DFT results

At the r2SCAN level, CoNiPd$_2$ in No. 2 shows a (ρλ)_max (worst transport axis) of 12.5 ×10⁻¹⁶ Ω m² and a transport spin polarisation of 55 %.
At the r2SCAN level, Hf$_5$Ge$_3$B in No. 193 shows a formation energy of -0.80 eV per atom.
According to r2SCAN, ordered Hf$_{0.75}$Zr$_{0.25}$As in No. 156 has a formation energy of -1.20 eV per atom.
At the r2SCAN level, Y3Sc2Al3 in Immm shows an optical absorption per unit volume of a small spherical particle in water between 400 and 700 nm of 14 μm²/μm³ and an optical absorption per unit volume of a small spherical particle in water between 700 and 1350 nm of 4.2 μm²/μm³.